Simulation summary

MoP [P-6m2] (+3.6% shear strain between [11-20] and [0001]) was studied in DFT-HSE06, where its electronic density of states near the Fermi level (within about 0.2 eV) equals 0.287 states/eV per atom, its mean carrier speed at the Fermi energy equals 7.873 10⁵ m/s, its energy relative to the unstrained structure equals 10.90 meV per atom and its shearing stress (τ) equals 6.882 GPa.
Hf₃CN₂ [I4/mmm] (on the lattice of Ti3CN2) was studied in DFT (LDA), where its electronic density of states near the Fermi level (within about 0.2 eV) equals 0.198 states/eV per atom.
CaZnSi₃ [I4mm] was studied in r2SCAN+SOC, where its electronic density of states near the Fermi level (within about 0.2 eV) equals 0.264 states/eV per atom.
Within MS-PBEl, CuSnPTe [R3m] is found to have an electronic density of states near the Fermi level (within about 0.2 eV) of 0.226 states/eV per atom and a mean carrier speed at the Fermi energy of 4.233 10⁵ m/s.
Zr3NbN4 [Pmm2] was studied in AM05, where its electronic density of states near the Fermi level (within about 0.2 eV) equals 0.376 states/eV per atom.
Au2CuIn [I4/mmm] was studied in DFT-HSE06, where its electronic density of states near the Fermi level (within about 0.2 eV) equals 0.225 states/eV per atom and its mean carrier speed at the Fermi energy equals 16.02 10⁵ m/s.
Within HSE03+SOC, HfIr₂Ga [I4/mmm] (-2.4% biaxial strain in the (001) plane, other dimensions held) is found to have an electronic density of states near the Fermi level (within about 0.2 eV) of 0.203 states/eV per atom, a mean carrier speed at the Fermi energy of 9.556 10⁵ m/s, an energy relative to the unstrained structure of 30.90 meV per atom and an average in-plane normal stress (+ tensile, − compressive) of -14.07 GPa.
Within DFT-r2SCAN, Sc₃Pd₂Cu [P4/mmm] is found to have an electronic density of states near the Fermi level (within about 0.2 eV) of 0.621 states/eV per atom.
Within HSEsol, Ti2C [P-3m1] is found to have an electronic density of states near the Fermi level (within about 0.2 eV) of 0.403 states/eV per atom.
CaLi2AlS4 [I-42m] was studied in HSEsol+SOC, where its electronic density of states near the Fermi level (within about 0.2 eV) equals 0.644 states/eV per atom.
Ti4CN3 [I4/mmm] (on the lattice of Zr4CN3) was studied in r2SCAN+rVV10+SOC, where its electronic density of states near the Fermi level (within about 0.2 eV) equals 0.401 states/eV per atom.
Within vdW-DF-cx, Ta₃Mo [Cmcm] is found to have an electronic density of states near the Fermi level (within about 0.2 eV) of 1.030 states/eV per atom.
Cu₂SnGeTe₄ [Fmm2] (on the lattice of Na2SnGeTe4) was studied in EV93, where its electronic density of states near the Fermi level (within about 0.2 eV) equals 0.378 states/eV per atom.
AgTi₄ [I4/mmm] was studied in HISS, where its electronic density of states near the Fermi level (within about 0.2 eV) equals 0.777 states/eV per atom.
Within HSEsol+SOC, Hf₂ZrRh [P4/mmm] (-1.6% uniaxial strain along [110]) is found to have an electronic density of states near the Fermi level (within about 0.2 eV) of 0.673 states/eV per atom, a mean carrier speed at the Fermi energy of 4.077 10⁵ m/s, an energy relative to the unstrained structure of 2.497 meV per atom and a σ (uniaxial, tension positive) of -2.534 GPa.
RbHg₄P₂Bi [R3̄m] was studied in DFT-HSE06, where its electronic density of states near the Fermi level (within about 0.2 eV) equals 0.149 states/eV per atom.
Ta₂SiGe [Cmmm] was studied in DFT-r2SCAN, where its electronic density of states near the Fermi level (within about 0.2 eV) equals 0.391 states/eV per atom and its mean carrier speed at the Fermi energy equals 7.794 10⁵ m/s.
Within DFT-r2SCAN, full-Heusler MnCo₂Sn (+1.12% shear strain between [110] and [001]) is found to have an electronic density of states near the Fermi level (within about 0.2 eV) of 0.434 states/eV per atom, a mean carrier speed at the Fermi energy of 4.848 10⁵ m/s, a spin polarisation in the vicinity of the Fermi level of 17.70 %, a highest spin moment of any atom of 3.463 μ_B, an energy relative to the unstrained structure of 0.615 meV per atom and a shearing stress (τ) of 1.362 GPa. Experiment gives unstrained MnCo2Sn (L2_1, Fm-3m) an ordered moment of 3.6 μB (for Mn).
Zr₄InGa [C2/m] was studied in DFT-PBEsol, where its electronic density of states near the Fermi level (within about 0.2 eV) equals 0.760 states/eV per atom, its Hill-averaged shear modulus GH equals 51.42 GPa, its aggregate Young's modulus Y (VRH) equals 132.9 GPa, its VRH Poisson's ratio equals 0.292, its vL (polycrystal) equals 4.884 km s⁻¹ and its shear sound speed (polycrystalline) equals 2.646 km s⁻¹.
ZrInAl2 [P4/mmm] was studied in DFT-HSE06, where its electronic density of states near the Fermi level (within about 0.2 eV) equals 0.465 states/eV per atom, its Hill-averaged shear modulus GH equals 46.54 GPa, its aggregate Young's modulus Y (VRH) equals 120.6 GPa, its C11 equals 144.7 GPa, its C12 equals 94.50 GPa and its C13 equals 58.22 GPa.
ScSn [Cmcm] was studied in DFT (LDA), where its electronic density of states near the Fermi level (within about 0.2 eV) equals 0.621 states/eV per atom and its mean carrier speed at the Fermi energy equals 4.073 10⁵ m/s.
GaInNAs [Pmn21] was studied in rev-vdW-DF2, where its electronic density of states near the Fermi level (within about 0.2 eV) equals 0.031 states/eV per atom.
NiAl2 [Fm-3m] was studied in DFT (LDA), where its electronic density of states near the Fermi level (within about 0.2 eV) equals 0.430 states/eV per atom and its mean carrier speed at the Fermi energy equals 8.985 10⁵ m/s.
Within DFT-PBEsol, Ru2IrNi2Al5 [P4mm] (-1.5% uniaxial strain along [100]) is found to have an electronic density of states near the Fermi level (within about 0.2 eV) of 0.432 states/eV per atom, an energy relative to the unstrained structure of 1.956 meV per atom and a σ (uniaxial, tension positive) of -3.388 GPa.